Simulation summary

Calculations on AgBaNaSe4Sn (space group I-4) with DFT (r2SCAN) yield an average volume per atom of 29.2 Å3/atom.
Calculations on hafnium germanate (space group P-421m) with DFT-PBEsol yield a direction-averaged hole mass m_h (harmonic mean) of 1.968 m_0, a Hill shear modulus of 113.5 GPa, an E_VRH of 290.3 GPa, an elastic constant C11 of 282.5 GPa and an elastic constant C12 of 177.6 GPa.
With hybrid DFT (HSE06), we obtain for LiAgGa2Te4 (space group I-4) (+1.2% uniaxial strain along [110]) a lowest zone-centre optic mode frequency (negative when imaginary) of 40.45 cm-1.
Calculations on AlCoNi2 (space group R-3m) (using the CoNi2Cu cell parameters) with DFT (r2SCAN) (remark: without LO-TO splitting) yield a maximum zone-center phonon frequency (no LO-TO splitting) of 351 cm-1.